{"compound": "a free-standing (001) film of 2 cation layers cut from tetragonal (P42/nmc) ZrO2", "system": "indexed on a 3.6 × 3.6 × 5.2 Å cell, with 2 H2O taken up on each face per 26 Å² cell", "method": "r²SCAN on r²SCAN+rVV10 geometries", "remark": "the same calculation in r2SCAN+rVV10 missed its lab check; it may have no barrier to the lower form; only metastable", "surface energy σ (mean of both faces, relative to the crystal and free H2O at 0 K) [J m⁻²]": 0.0, "E_ads per H2O on the clean slab (negative if exothermic) [eV]": -1.061}
{"compound": "free-standing (111) slab of nonpolar orthorhombic (Pbcn) Hf0.5Zr0.5O2 with 5 cation layers", "system": "+1.5% equibiaxial strain, adsorbate-free, plane-by-plane Hf/Zr alternation, hkl relative to a 4.9 × 5.7 × 5.2 Å cell", "method": "r²SCAN+rVV10", "remark": "not checked against measurements; it may have no barrier to the lower form; only metastable", "surface energy σ (mean of both faces, relative to the equally strained crystal) [J m⁻²]": 1.6, "E − E_bulk(monoclinic P21/c, unstrained) [meV per cation]": 646.9, "E − E_min (E_min: lowest energy found for this film) [meV per cation]": 83, "magnitude of the vacuum-level step across the film [eV]": 0.12}
{"compound": "a free-standing (100) film of 4 cation layers cut from non-polar orthorhombic (Pbcn) HfO2", "system": "indexed on a 4.9 × 5.7 × 5.2 Å cell, bare", "method": "r²SCAN on r²SCAN+rVV10 geometries", "remark": "not checked against measurements; it may have no barrier to the lower form; only metastable", "surface energy σ (mean of both faces) [J m⁻²]": 2.1, "total energy relative to the bulk m-phase (P21/c) [meV per cation]": 1072.2, "magnitude of the vacuum-level step across the film [eV]": 0.00}